Computed values

Formula	Space group	System	Functional	Result
BaMo3O3N2	P-4m2	-	r2SCAN	maximum local magnetic moment 0.69 μ_B; μ_0M_s 0.00 T; absolute value of the spin polarization at EF 0.0 %; ferromagnetic stabilization energy relative to the lowest competing magnetic order -91 meV per magnetic atom
LaLuS3	Cmcm	start: r²SCAN	GW (G0W0@r²SCAN)	computed band-gap energy 2.0 eV
LuCu3BeS4	Pc	-	r2SCAN	heat of formation -1.0 eV atom⁻¹
SbO2F	P21/c	-	r²SCAN+rVV10	heat of formation -1.8 eV atom⁻¹